gas-phase dissociative ionization e⁻ + Si(NMe2)4 → Si(NMe2)3 + NMe2⁺ + 2 e⁻ by r²SCAN-D4//ωB97X-D3(BJ) (remark: not checked against measurements; a ground state's spin is unsure; the ion is taken intact, though it has a lower isomer) → thermochemical threshold Eth(0 K) 12.42 eV
gas-phase dissociative electron attachment e⁻ + SnMe2F → SnMeF + CH3⁻ by r²SCAN-D4//ωB97X-D3(BJ) (remark: not checked against measurements) → thermochemical threshold Eth(0 K) 1.40 eV
the gas-phase dissociative electron attachment e⁻ + ZrI → Zr⁻ + I by B2GP-PLYP-D3(BJ)//ωB97X-D3(BJ) (remark: not checked against measurements; includes a large, rough spin-orbit shift; a ground state's spin is unsure; an atom's spin-orbit lowering may be too small) → thermochemical threshold Eth(0 K) 3.13 eV
electron-attachment-induced NH3 loss from gas-phase GeF4(NH3) giving GeF4⁻ by ωB97M-V//ωB97X-D3(BJ) (remark: not checked against measurements) → thermochemical threshold Eth(0 K) -0.78 eV
gas-phase electron-impact dissociative ionization e + CdCl2 → CdCl⁺ + Cl + 2e by B2GP-PLYP-D3(BJ)//ωB97X-D3(BJ) (remark: not checked against measurements) → thermochemical threshold Eth(0 K) 12.47 eV
the gas-phase ion-pair formation e⁻ + triazole → C2H2N3⁺ (SMILES C1=NC=N[N]1) + H⁻ + e⁻, parent molecule: 1,2,4-triazole by ωB97M-V//ωB97X-D3(BJ) (remark: not checked against measurements; a ground state's spin is unsure) → thermochemical threshold Eth(0 K) 14.10 eV
Cl-loss channel forming YHCl⁻ in DEA to gaseous YHCl2 by CCSD(T)//ωB97X-D3(BJ) (remark: not checked against measurements) → thermochemical threshold Eth(0 K) 4.04 eV
gas-phase dissociative ionization e⁻ + GaMe2(nPr) → GaMe2⁺ + nPr + 2 e⁻ by CCSD(T)//ωB97X-D3(BJ) (remark: not checked against measurements) → thermochemical threshold Eth(0 K) 9.09 eV
gas-phase ion-pair formation e⁻ + InMe2(GeH3) → InMe2⁺ + GeH3⁻ + e⁻ by PBE0-D3(BJ)//ωB97X-D3(BJ) (remark: not checked against measurements) → thermochemical threshold Eth(0 K) 6.81 eV
dissociative attachment process e + MoH2Cl → Cl⁻ + MoH2 in the gas phase by r²SCAN-D4//ωB97X-D3(BJ) (remark: not checked against measurements) → thermochemical threshold Eth(0 K) 0.44 eV
the gas-phase dissociative electron attachment e⁻ + TaCl2(OEt) → TaCl2 + OEt⁻ by B2GP-PLYP-D3(BJ)//ωB97X-D3(BJ) (remark: not checked against measurements; a ground state's spin is unsure) → thermochemical threshold Eth(0 K) 3.61 eV
electron-impact ion-pair formation of V⁺ and F⁻ from gas-phase VF by PBE0-D3(BJ)//ωB97X-D3(BJ) (remark: not checked against measurements) → thermochemical threshold Eth(0 K) 9.07 eV
gas-phase ion-pair formation e⁻ + In(OiPr)2 → In(OiPr)⁻ + OiPr⁺ (rearranged) + e⁻ by PBE0-D3(BJ)//ωB97X-D3(BJ) (remark: not checked against measurements) → thermochemical threshold Eth(0 K) 6.59 eV
gas-phase DEA channel Si(SH)4 + e⁻ → Si(SH)3 + SH⁻ by r²SCAN-D4//ωB97X-D3(BJ) (remark: not checked against measurements) → thermochemical threshold Eth(0 K) 1.29 eV
electron-attachment-induced OH loss from gas-phase GaF(OH)2 giving GaF(OH)⁻ by ωB97M-V//ωB97X-D3(BJ) (remark: not checked against measurements) → thermochemical threshold Eth(0 K) 1.71 eV
the gas-phase dissociative ionization e⁻ + PCl2(NHtBu) → PCl2⁺ + NHtBu + 2 e⁻ by B2GP-PLYP-D3(BJ)//ωB97X-D3(BJ) (remark: not checked against measurements) → thermochemical threshold Eth(0 K) 11.89 eV